Calculations on gaseous B(OiPr) (name: isopropoxoboron) with binary-encounter-Bethe (BEB) theory on G0W0 levels//ωB97X-D3(BJ) (remark: not checked against measurements) yield an E(σ_max) for electron-impact ionization of 77 eV.
With LAK on r2SCAN geometries, we obtain for an O atom (bonded to 1 In and 2 Ga; 3.62 Å from the defect) at an O vacancy (charge +2; the missing O was bonded to 1 Ga and 3 Zn; nearest metals Zn at 2.0 Å, Zn at 2.5 Å, Zn at 2.8 Å, Zn at 2.8 Å and Ga at 3.0 Å) in amorphous indium gallium zinc oxide with an atomic ratio of In:Ga:Zn = 1:3:6 (remark: such values missed their lab check; a learned potential made the glass; includes a lasting rearrangement of the glass) a ¹⁷O C_Q of 4.84 MHz.
Calculations on gaseous SnCl2Br2 (name: dibromodichlorotin) with binary-encounter-Bethe (BEB) theory on Hartree-Fock orbitals with an ωB97M-V threshold (remark: this method missed its lab check) yield a maximum total electron-impact ionization cross section of 16.3 Å².
With r2SCAN on HSE06 geometries, we obtain for tantalum substituting for hafnium next to the hydrogen interstitial in ordered Hf₀.₅Zr₀.₅O₂ (space group Pc) (polar orthorhombic phase, Hf and Zr in alternate (001) planes, charge +1, spin 1/2, about C1 symmetry, nucleus: Ta with 7 O at 2.01 to 2.31 Å, part of the defect and with the most spin) (remark: this charge is never the stable one) a Voronoi spin population of the atom of 0.635 electrons.
Calculations on platinum substituting for zinc in ZnSe with HSE06 hybrid DFT yield a dNN(Pt–Se) at q = +1 of 2.47 angstrom, a displacement of Pt from the lattice site in charge state +1 of 0.05 angstrom, a dNN(Pt–Se) at q = 0 of 2.45 angstrom, a displacement of Pt from the lattice site in charge state 0 of 0.29 angstrom, a dNN(Pt–Se) at q = -1 of 2.47 angstrom and a displacement of Pt from the lattice site in charge state -1 of 0.17 angstrom.
With r2SCAN+rVV10//rev-vdW-DF2, we obtain for MoO₂I₂(ads) → MoOI₂(ads) + O(ads) on Mo(321) at a CH₃ precoverage of 7.2 nm⁻² (cell cross-section 1.11 nm^2) (remark: the same calculation in rev-vdW-DF2 missed its lab check on clean surfaces' barriers; the layer rearranges into a higher form than its reference, and a lower one may exist; the saddle has no imaginary mode on a rigid slab; the search may have missed a lower arrangement of the layer) an energy barrier for the surface reaction from the adsorbed initial state of 0.48 eV.
With LAK on r2SCAN geometries, we obtain for an O atom (bonded to 2 Ga and 2 Zn; 3.85 Å from the defect) at an O vacancy holding two H (charge +2; as one H on metal and a hydroxyl; the missing O was bonded to 2 Ga and 1 Zn; nearest metals Ga at 1.7 Å, Zn at 2.0 Å, Ga at 2.5 Å, Zn at 2.9 Å and Ga at 3.1 Å) in gallium zinc oxide (amorphous, 2 Ga per 1 Zn) (remark: such values missed their lab check; a learned potential made the glass; includes a lasting rearrangement of the glass) a ¹⁷O C_Q of 2.66 MHz.
Calculations on the second transition state in the aqueous cleavage of the Si-H bond of SiH2(SiH3)-H (a cluster model of silicon) by HF2⁻ with NH4⁺ (3 further explicit waters, etchant at 1 mol/L, its parts already together, associative path; at this point: Si-H breaks and H transfer) with ωB97M-V/SMD//B3LYP-D4 yield a Si-H WBO (bond to leaving group) of 0.36, a q_IAO(central Si) of 0.72 e and an intrinsic atomic orbital (IAO) charge of the departing hydrogen of -0.27 e.
Calculations on the aqueous cleavage of the Al-N bond of AlF2(H2O)-NHAl(OH)2(H2O) (a cluster model of AlN) by acid hydrolysis with H3O⁺ (3 further explicit waters, etchant at 1 mol/L, hydrolysis) with LC-ωPBE-D3(BJ)/SMD//B3LYP-D4 (remark: this method missed its lab check; the change with temperature is unreliable; the metal has fewer neighbors than in many solids, so may react far more easily than its film; the metal may hold too few waters; ωB97M-V's barriers on metals are below measured ones; forms with a further bridge, which can be much lower, were left out) yield a log10 of the per-bond transition state theory rate in s⁻¹ at 80 °C in 1 M etchant of 3.4 and a log10 of the per-bond transition state theory rate in s⁻¹ at 160 °C in 1 M etchant of 5.1.
With PBEsol ΔSCF on r2SCAN+rVV10 geometries, we obtain for a surface In atom (bonded to 4 O, and to F of the adsorbate; 0.8 Å below the adsorbate-free surface's top heavy atom; one of 2 alike) beside reacted NF3 (split into NO (with O from the slab, on O) and 3 × F (on In)) on bare (111) surface of cubic bixbyite In₂O₃ (adsorption density 0.56 nm⁻²) (remark: its lab check passed, but had no case like this; other products may be lower) an In 3d5/2 relative binding energy (substrate line set to zero) of 0.36 eV.
With HISS, we obtain for interstitial H near the interface of amorphous HfO2 on amorphous In2O3 (3.2 Å into the amorphous In2O3 from interface 1, bonded to 1 O at charge +1, bonded to 1 In at charge -1, Fermi level at the VBM of amorphous In2O3, against H2 molecules) (remark: one site in one model; includes a wider rearrangement of the stack; not checked against measurements) a defect formation energy in charge state 0 of 3.40 eV.
Calculations on an O atom (bonded to C and Si; one of 2 alike) of intact adsorbed (3-aminopropyl)triethoxysilane on OH-terminated amorphous Al₂O₃ (7.2 OH nm⁻²) (adsorption density 0.45 nm⁻²) with HSE06 ΔSCF on r2SCAN+rVV10 geometries (remark: not checked against measurements; one small patch, and a learned potential made the glass; the surface is metastable, as it has a lower form) yield a core-level O 1s binding-energy shift (relative to O bonded to C and Si in gaseous APTES) of 0.01 eV.